Simulation summary

r²SCAN gives the Ag-doped Σ3 (112)[1-10] symmetric tilt grain boundary of fcc Rh (on Rh sites, solute coverage 5.65 atoms/nm²) (remark: the solute changed the boundary's structure) a shortest Ag-Ag distance of 2.69 Å, a shortest Ag-Rh distance of 2.69 Å, a Bader charge of the Ag solute of 0.09 e and an expansion normal to the boundary, relative to the clean one of 0.13 Å.